crystal; system; functional; remark; result
bare ruthenium(0001); "reaction RuCp2 → C10H9Ru* + H* (by C-H scission; RuCp2 = bis(cyclopentadienyl)ruthenium) at a full inhibitor layer of 3-hexyne (bound by hexyne → C6H9* + ½ H2; 3.2 per nm²), 1.57 nm² cell, gas at 10 Pa"; transition-state theory on r2SCAN+rVV10; "not checked against measurements; a higher saddle may lie on the way; assumes that the H is carried off; the inhibitors move aside, over an unknown barrier; with estimated vibrations"; "log₁₀ of the net reaction rate per surface site (s⁻¹) at 150 °C, side reactions ignored -24.3; log₁₀ of the net reaction rate per surface site (s⁻¹) at 250 °C, side reactions ignored -19.8; log₁₀ of the net reaction rate per surface site (s⁻¹) at 350 °C, side reactions ignored -16.6"
bare W(110); "reaction HfI4 → HfI3* + I* at a full inhibitor layer of trimethoxy(propyl)silane (bound by Si(nPr)(OMe)3 → SiC5H13O2* + CH2O* + ½ H2; 2.0 per nm²), less one molecule per cell,, 1.48 nm² cell, gas at 10 Pa"; transition-state theory on optB88-vdW//r2SCAN+rVV10; "not checked against measurements; its electronic state is in doubt; the product can fall back, so it assumes a further step that takes 1 s; the reference layer relaxed to a lower form; with estimated vibrations"; "log₁₀ of the net reaction rate per surface site (s⁻¹) at 150 °C, side reactions ignored -3.0; log₁₀ of the net reaction rate per surface site (s⁻¹) at 250 °C, side reactions ignored -2.3; log₁₀ of the net reaction rate per surface site (s⁻¹) at 350 °C, side reactions ignored -1.8"
bare molybdenum(110); "reaction Mo(CO)6 → Mo(CO)5* + CO* at a full inhibitor layer of 1-octanethiol (bound by OctSH → C8H17S* + ½ H2; 5.9 per nm²), 1.54 nm² cell, gas at 10 Pa"; transition-state theory on r2SCAN+rVV10; "not checked against measurements; from a constrained structure, not a true saddle; the final products' energy is unknown; the inhibitors move aside, over an unknown barrier; the top may be a constrained point on the way into the layer; with estimated vibrations"; "log₁₀ of the net reaction rate per surface site (s⁻¹) at 150 °C, side reactions ignored -72.6; log₁₀ of the net reaction rate per surface site (s⁻¹) at 250 °C, side reactions ignored -58.8; log₁₀ of the net reaction rate per surface site (s⁻¹) at 350 °C, side reactions ignored -49.4"
hydroxylated monoclinic ZrO2(-111), with 4.5 bridging OH per nm²; "reaction Ru(tmm)(CO)3 → Ru(tmm)(CO)2* + CO (Ru(tmm)(CO)3 = tricarbonyl(trimethylenemethane)ruthenium) at a full inhibitor layer of butylphosphonic acid (bound by BuPO3H2 + OH* → PC4H10O3* + H2O; 4.5 per nm²), less one molecule per cell,, 1.33 nm² cell, gas at 10 Pa"; transition-state theory on r2SCAN+rVV10; "not checked against measurements; a surface atom is drawn up, over an unknown barrier; from a constrained structure, not a true saddle; the final products' energy is unknown; the reference layer relaxed to a lower form; with estimated vibrations"; "log₁₀ of the net reaction rate per surface site (s⁻¹) at 150 °C, side reactions ignored -69.3; log₁₀ of the net reaction rate per surface site (s⁻¹) at 250 °C, side reactions ignored -56.2; log₁₀ of the net reaction rate per surface site (s⁻¹) at 350 °C, side reactions ignored -47.3"
non-crystalline SiO2 with 4.1 surface OH groups per square nanometer; "reaction [C2H3O2]* + MoO2Br2 → Br* + [C2H3O2]MoO2Br at a full inhibitor layer of acetic acid (bound by AcOH + OH* → C2H3O2* + H2O; 3.4 per nm²), 1.45 nm² cell, gas at 10 Pa"; transition-state theory on optB88-vdW//r2SCAN+rVV10; "not checked against measurements; a higher saddle may lie on the way; an unconfirmed saddle; one patch of a glass that a learned potential made; the by-product is still bonded; the slab has a lower form; with estimated vibrations"; "log₁₀ of the net reaction rate per surface site (s⁻¹) at 250 °C, side reactions ignored -9.4; log₁₀ of the net reaction rate per surface site (s⁻¹) at 400 °C, side reactions ignored -7.5; log₁₀ of the net reaction rate per surface site (s⁻¹) at 550 °C, side reactions ignored -6.3"
bare Co(0001); reaction Hf(NO3)4 → HfN4O12* (with its ring open), 0.84 nm² cell, gas at 10 Pa; transition-state theory on rev-vdW-DF2//r2SCAN+rVV10; "this method missed its lab check on sticking probabilities; a lower path may exist; a lower, reacted state exists"; "log₁₀ of the net reaction rate per surface site (s⁻¹) at 150 °C, side reactions ignored 4.1; log₁₀ of the net reaction rate per surface site (s⁻¹) at 250 °C, side reactions ignored 4.0; log₁₀ of the net reaction rate per surface site (s⁻¹) at 350 °C, side reactions ignored 4.0; log₁₀ of the net reaction rate per surface site (s⁻¹) at 450 °C, side reactions ignored 4.0"
Cu2O(100) with 5.6 bridging OH/nm² (model of native copper oxide); "reaction Hf(NMe2)4 → Hf(NMe2)3* + NMe2* (Hf(NMe2)4 = tetrakis(dimethylamido)hafnium) at a full inhibitor layer of butylphosphonic acid (bound by BuPO3H2 + OH* → PC4H10O3* + H2O; 5.6 per nm²), less one molecule per cell,, 1.43 nm² cell, gas at 10 Pa"; transition-state theory on rev-vdW-DF2//r2SCAN+rVV10; "not checked against measurements; from a constrained structure, not a true saddle; the final products' energy is unknown; the reference layer relaxed to a lower form; with estimated vibrations"; "log₁₀ of the net reaction rate per surface site (s⁻¹) at 150 °C, side reactions ignored -96.3; log₁₀ of the net reaction rate per surface site (s⁻¹) at 250 °C, side reactions ignored -78.9; log₁₀ of the net reaction rate per surface site (s⁻¹) at 350 °C, side reactions ignored -67.1"
non-crystalline Al2O3 with 7.2 surface OH groups per square nanometer; "reaction O-[C3H9Si]* + Ru(EtCp)2 → O-Ru(EtCp)* + [C3H9Si]EtCp (Ru(EtCp)2 = bis(ethylcyclopentadienyl)ruthenium) at a full inhibitor layer of (dimethylamino)trimethylsilane (bound by SiMe3(NMe2) + H* → SiC3H9* + C2H7N; 2.7 per nm²), 1.11 nm² cell, gas at 10 Pa"; transition-state theory on ωB97M-V//r2SCAN+rVV10; "not checked against measurements; a higher saddle may lie on the way; from a constrained structure, not a true saddle; one patch of a glass that a learned potential made; the slab has a lower form; with estimated vibrations"; "log₁₀ of the net reaction rate per surface site (s⁻¹) at 150 °C, side reactions ignored -43.6; log₁₀ of the net reaction rate per surface site (s⁻¹) at 250 °C, side reactions ignored -35.5; log₁₀ of the net reaction rate per surface site (s⁻¹) at 350 °C, side reactions ignored -30.1"